MgO2Zn (P3m1), -1% biaxial strain in the (10-10) plane by GGA-PBE → lowest optical phonon frequency at Γ (imaginary shown as negative) 130.2 cm^-1, mean high-frequency relative permittivity 3.756, directionally averaged long-wavelength refractive index 1.938
hafnium titanate (P2_12_12), +4.5% shear strain between [100] and [010] by GGA-PBEsol (remark: without LO-TO splitting) → maximum zone-center phonon frequency (no LO-TO splitting) 792 cm^-1
CdCo4MgO6 (P3m1) by GGA-PBE → a-axis lattice constant 3.293 Å, cell parameter along the c axis 16.16 Å, mass per unit volume 5.126 g cm⁻³, mean NN distance 1.985 Å, minimum first-shell coordination distance d_min of Cd 2.195 Å, largest Cd–ligand distance in the first coordination shell 2.262 Å
NiPdSi2 (Pmn2_1) by PET-OMat-S (machine-learned potential) → incompressibility 150 GPa
γ-zirconium monohydride (P4_2/mmc), at 3 GPa by DFT-LDA → lowest optical phonon frequency at Γ (imaginary shown as negative) 145.5 cm^-1
AlLi2Rh (F-43m), on the lattice of Li2RhGa by GGA-PBEsol → electronic density of states near the Fermi level (within about 0.2 eV) 0.325 states/eV per atom, average electron speed at the Fermi level 7.930 10⁵ m/s, polarization-averaged intraband plasma energy 6.611 eV, ρ0λ averaged over transport directions 9.450 10⁻¹⁶ Ω m²
NbPtSe2Te2 (P2/m) by GGA-PBE (remark: doubtful: it includes the strain energy of another functional's geometry) → E_form -0.4 eV atom⁻¹
CaSnHfTiO6 (F-43m), on the lattice of SrSnHfTiO6 by GGA-PBEsol → theoretical minimum direct band gap 2.541 eV
HfO6Pb2Sr (Fm-3m) by SevenNet-l3i5 (machine-learned potential) → V/N 17 A^3/atom
GaInO3 (R3c) by HSE06@PBE → theoretical band gap Eg 3.3 eV [expt.: GaInO3 (β-Ga2O3 type, C2/m): band gap 3.3 eV (approximate)]
moissanite-6H (silicon carbide), -1.5% uniaxial strain along [0001] by HSE06 hybrid DFT → theoretical minimum direct band gap 4.164 eV [expt.: unstrained SiC (3C, F-43m): smallest direct gap 6.0 eV (298 K)]
Co3Li4MnO8 (R-3m), -3% biaxial strain in the (0001) plane by GGA-PBE → net magnetization 0.1 μB per atom
NaN3 (C2/m) by rev-vdW-DF2 → CBM effective mass 1.03 m_0
Al4MgO8Zn (F-43m), +3.6% biaxial strain in the (001) plane by rigid-ion Morse (force field) → E(ε) − E(0) 14.57 meV per atom, mean in-plane stress σ∥ (positive = tensile) 6.643 GPa
Ac2SnZn (Fm-3m) by DFT-LDA → E_form -0.4 eV atom⁻¹
Cd2PtZn (P4/mmm) by GGA-PBEsol → theoretical band gap Eg 0.0 eV
lacunar spinel AlMo4S8 (F-43m), -1.5% biaxial strain in the (001) plane by GGA-PBEsol → mass per unit volume 4.997 g cm⁻³, mean NN distance 2.303 Å, minimum first-shell coordination distance d_min of Al 2.256 Å, largest Al–ligand distance in the first coordination shell 2.256 Å, strain along the (001) plane normal 1.356 %
Ga2N7Sc5 (C2/m) by MACE-MPA-0 (machine-learned potential) → E_form -1.4 eV atom⁻¹
BInN2 (Pmmn) by rev-vdW-DF2 → V/N 11 A^3/atom
Fe4Co3Pt (Cmmm), -2% uniaxial strain along [010] by EAM (force field) → E(ε) − E(0) 1.435 meV per atom, tension-positive uniaxial stress -1.996 GPa
Al2AsP (R3m) by GGA-PBEsol → theoretical minimum direct band gap 2.130 eV
theta-CuGa2, +3% biaxial strain in the (001) plane by r2SCAN meta-GGA → electronic density of states near the Fermi level (within about 0.2 eV) 0.283 states/eV per atom, mean in-plane stress σ∥ (positive = tensile) 3.567 GPa
AsMn3Ni3P2 (P-62m) by optB88-vdW (remark: not the ground state; doubtful: it includes the strain energy of another functional's geometry) → E_form -0.4 eV atom⁻¹
Pt2SSe3 (P-1) by r²SCAN+rVV10 (remark: doubtful: it includes the strain energy of another functional's geometry) → relative energy E_rel (reference: P21/m ordering) 1.625 meV per atom